First-principles data

BRu in P-6m2, (11-20) surface, d_slab = 8.5 Å by WC (remark: doubtful: it includes the strain energy of another functional's geometry) -> γ_surf 3.35 J m⁻²
CaNi4Si2 in P42/mnm, (001) surface, 7.2 Å film by GGA-PBEsol -> γ_surf 2.06 J m⁻²
GaIrY in Pnma, (001) surface, d_slab = 15.4 Å by DFT-LDA (remark: doubtful: it includes the strain energy of another functional's geometry) -> γ_surf 1.89 J m⁻²
Cd3STe3Zn in R3m, (11-20) surface, d_slab = 11.0 Å by Stillinger-Weber (force field) -> γ_surf 0.63 J m⁻²
Hf5MoRu4 in P4/mmm, (110) surface, d_slab = 9.1 Å by HSE (remark: doubtful: it includes the strain energy of another functional's geometry) -> γ_surf 2.65 J m⁻²
HfCrP in Pnma, (001) surface, 11.2 Å film by PBEsol+SOC -> γ_surf 2.44 J m⁻²
AuCu3 in I4/mmm, (100) surface, d_slab = 3.7 Å by r²SCAN+SOC (remark: doubtful: it includes the strain energy of another functional's geometry) -> γ_surf 1.56 J m⁻²
AlCu2FeO4 in P-3m1, (11-20) surface, d_slab = 7.0 Å by r²SCAN -> γ_surf 1.19 J m⁻²
θ-Al2O3, (100) surface, d_slab = 11.5 Å by GGA-PBEsol -> γ_surf 0.75 J m⁻² [experimental value: Al2O3 (phase not stated): mean surface energy = 0.905 J/m² (polycrystal)]
CoCuNi in P4mm, (110) surface, d_slab = 6.9 Å by DFT-LDA (remark: doubtful: it includes the strain energy of another functional's geometry) -> γ_surf 2.66 J m⁻²
Ag2SrTe2 in I4/mmm, (100) surface, d_slab = 8.4 Å by r²SCAN -> γ_surf 0.57 J m⁻²
P4V in C2/m, (001) surface, d_slab = 14.6 Å by r²SCAN -> γ_surf 1.44 J m⁻²
COTi4 in I41md, (110) surface, d_slab = 9.9 Å by GGA-PBEsol -> γ_surf 2.93 J m⁻²
Ca2O4Sn in Pbam, (100) surface, d_slab = 8.6 Å by SG4 (remark: doubtful: it includes the strain energy of another functional's geometry) -> γ_surf 1.57 J m⁻²
CN2Na2 in C2/m, (100) surface, d_slab = 9.5 Å by rev-vdW-DF2 (remark: doubtful: it includes the strain energy of another functional's geometry) -> γ_surf 0.72 J m⁻²
YHfSb in P4/nmm, (001) surface, 8.1 Å film by HSE (remark: doubtful: it includes the strain energy of another functional's geometry) -> γ_surf 0.89 J m⁻²